Calculated properties

When Ga4C [R-3m] is calculated with DFT (r2SCAN), the average DOS within approximately ±0.4 eV of the Fermi level is 0.204 states/eV per atom. We ran rev-vdW-DF2 on As4SeS [Pc] (at 3 GPa) and found that its average DOS within approximately ±0.4 eV of the Fermi level is 0.339 states/eV per atom. When TiV3O8 [P2/m] (at 10 GPa) is calculated with rSCAN, the average DOS within approximately ±0.4 eV of the Fermi level is 0.395 states/eV per atom, the spin polarisation near the Fermi level is 99.37 % and the maximum site-projected spin moment is 1.270 μB. We ran PBEsol+SOC on WPtSe4 [Pmn2_1] and found that its average DOS within approximately ±0.4 eV of the Fermi level is 0.548 states/eV per atom. When GaSb [Pa-3] is calculated with LAK, the average DOS within approximately ±0.4 eV of the Fermi level is 0.100 states/eV per atom. When Ta2Nb3MoC6 [P3m1] (biaxial ε∥ = -3%, (11-20) plane) is calculated with DFT (PBEsol), the average DOS within approximately ±0.4 eV of the Fermi level is 0.362 states/eV per atom, the strain energy Es is 45.42 meV atom⁻¹ and the direction-averaged in-plane stress σip (positive for tension) is -22.95 GPa. We ran DFT (PBE) on Ta5W2C7 [R-3m] ((0001) in-plane biaxial strain of +2.25%, no out-of-plane cell relaxation) and found that its average DOS within approximately ±0.4 eV of the Fermi level is 0.385 states/eV per atom, its strain energy Es is 25.58 meV atom⁻¹ and its direction-averaged in-plane stress σip (positive for tension) is 15.75 GPa. We ran DFT (PBE) on CsBa2 [P6_3/mmc] and found that its average DOS within approximately ±0.4 eV of the Fermi level is 1.508 states/eV per atom. When HfMo2ReS8 [P3m1] (-3% uniaxial strain along [0001]) is calculated with DFT-LDA, the average DOS within approximately ±0.4 eV of the Fermi level is 0.286 states/eV per atom and the maximum site-projected spin moment is 0.001 μB. We ran RPBE on TaZrN2 [P-6] (keeping the TaVN2 lattice) and found that its average DOS within approximately ±0.4 eV of the Fermi level is 0.314 states/eV per atom. When ZrTiH2 [Pm] (biaxial ε∥ = +1.5%, (001) plane) is calculated with MS2, the average DOS within approximately ±0.4 eV of the Fermi level is 0.578 states/eV per atom. We ran rVV10 on δ-titanium nitride and found that its average DOS within approximately ±0.4 eV of the Fermi level is 0.442 states/eV per atom, its Voigt–Reuss–Hill shear modulus is 179.9 GPa, its modulus of elasticity (Hill average) is 441.4 GPa, its C11 is 499.4 GPa, its C12 is 189.9 GPa and its C13 is 120.8 GPa. In experiments on TiN (Fm-3m), the shear modulus is 192 GPa (cubic), the Young's modulus is 450 GPa (298 K), the C11 is 625 GPa (cubic) and the C12 is 165 GPa (cubic). We ran DFT (PBE) on HfZr5N6 [P-6m2] (biaxial ε∥ = +1.2%, (11-20) plane) and found that its average DOS within approximately ±0.4 eV of the Fermi level is 0.289 states/eV per atom, its strain energy Es is 5.518 meV atom⁻¹ and its direction-averaged in-plane stress σip (positive for tension) is 6.279 GPa. When simple cubic antimony (P21/m symmetry prior to optimization) is calculated with DFT (PBEsol) (remark: doubtful), the average DOS within approximately ±0.4 eV of the Fermi level is 0.558 states/eV per atom and the total-energy difference E − E_Pm-3m is -12.33 meV atom⁻¹. We ran PBE+D3(BJ) on WTi3S3Se5 [Pm] (biaxial ε∥ = +0.75%, (001) plane) and found that its average DOS within approximately ±0.4 eV of the Fermi level is 0.526 states/eV per atom, its strain energy Es is 1.001 meV atom⁻¹ and its direction-averaged in-plane stress σip (positive for tension) is 1.361 GPa. We ran DFT-LDA on NbMoO4 [C2/m] (biaxial ε∥ = -1.2%, (010) plane) and found that its average DOS within approximately ±0.4 eV of the Fermi level is 0.273 states/eV per atom.